DFT results

Task: estimate the PET-OMAD-S (machine-learned potential) result for rhombohedral ScNbCS (R3m, no. 160).
Answer: arithmetic mean of the Voigt and Reuss shear moduli 96.38 GPa, Young's modulus (Voigt–Reuss–Hill average) 240.2 GPa, elastic stiffness coefficient c11 288.4 GPa, elastic stiffness coefficient c12 79.27 GPa, elastic stiffness coefficient c13 106.3 GPa and elastic stiffness coefficient c33 257.4 GPa

Task: estimate the optB88-vdW result for monoclinic HfZr₃Si₄ (Pm, no. 6) (+3.6% [100]/[010] shear strain).
Answer: density of states N(E) averaged over approximately EF ± 0.2 eV 0.256 states/eV per atom